Simulation summary

formula	symmetry	functional	result
ordered SrZnGe0.5Si0.5	P-6m2	r2SCAN	average net Bader charge per Sr atom 1.40 e; average net Bader charge per Zn atom -0.17 e; average net Bader charge per Ge atom -1.25 e; average net Bader charge per Si atom -1.21 e
Cr2VS4	C2/m	r2SCAN	average net Bader charge per Cr atom 1.38 e; average net Bader charge per V atom 1.36 e; average net Bader charge per S atom -1.03 e
MgHf2	I4/mmm	r2SCAN	average net Bader charge per Mg atom 1.22 e
La3RhAg2In3	P-62m	r2SCAN	average net Bader charge per La atom 1.38 e; average net Bader charge per Rh atom -1.21 e; average net Bader charge per Ag atom -1.08 e; average net Bader charge per In atom -0.25 e
C10H10BCl3CuF4N2S2	P-1	r²SCAN+rVV10	average net Bader charge per Cl atom -0.60 e; average net Bader charge per F atom -0.86 e
Ga2SiS	I-42d	r2SCAN	average net Bader charge per Ga atom 0.58 e; average net Bader charge per Si atom -0.20 e; average net Bader charge per S atom -0.97 e
Ca2Ni4ZnAs3	P-4m2	r2SCAN	average net Bader charge per Ca atom 1.40 e; average net Bader charge per Ni atom -0.20 e; average net Bader charge per Zn atom 0.14 e; average net Bader charge per As atom -0.71 e
Zr5Ru6Sb	Immm	r2SCAN	average net Bader charge per Zr atom 1.57 e; average net Bader charge per Ru atom -1.30 e; average net Bader charge per Sb atom -0.04 e
ordered Ni3Sn0.5Ge0.5	P-6m2	r2SCAN	average net Bader charge per Ni atom -0.12 e; average net Bader charge per Sn atom 0.57 e; average net Bader charge per Ge atom 0.15 e
Pb7TeBr12	R-3	r²SCAN+rVV10	average net Bader charge per Pb atom 1.14 e; average net Bader charge per Te atom -0.81 e; average net Bader charge per Br atom -0.60 e
C6H12O	Pc	r²SCAN+rVV10	average net Bader charge per C atom 0.10 e; average net Bader charge per H atom 0.05 e; average net Bader charge per O atom -1.20 e
Rb2Zn5As4	Cmcm	r2SCAN	average net Bader charge per Rb atom 0.76 e; average net Bader charge per Zn atom 0.54 e; average net Bader charge per As atom -1.05 e
BaMgB2O5	C2	r2SCAN	average net Bader charge per Ba atom 1.66 e; average net Bader charge per Mg atom 1.76 e; average net Bader charge per B atom 2.41 e; average net Bader charge per O atom -1.65 e
Pt9InSn2	P4/mmm	r2SCAN	average net Bader charge per Pt atom -0.40 e; average net Bader charge per In atom 1.13 e; average net Bader charge per Sn atom 1.25 e
Ca2Pd3Ge2	C2/m	r2SCAN	average net Bader charge per Ca atom 1.40 e; average net Bader charge per Pd atom -0.70 e; average net Bader charge per Ge atom -0.34 e
LaYIn4	Imm2	r2SCAN	average net Bader charge per La atom 1.27 e; average net Bader charge per Y atom 1.49 e; average net Bader charge per In atom -0.69 e